Calculated properties

[r2SCAN+rVV10//rev-vdW-DF2] SiHF2(a) → SiHF(a) + F(a) step on the C49-TiSi2(021) slab terminated by Si (bulk cell with a < c < b) (remark: the same calculation in rev-vdW-DF2 missed its lab check): activation energy (E_a) relative to the adsorbed reactant state = 0.87 eV
[RPBE//rev-vdW-DF2] CH* → C* + H* on I-precovered Rh(111) (6.0 I atoms/nm²), surface cell area 1.01 nm²: activation energy (E_a) relative to the adsorbed reactant state = 1.44 eV, reverse reaction barrier with respect to separately adsorbed products = 0.67 eV, transition-state energy relative to that on the clean surface, both referenced to the gas phase = 0.93 eV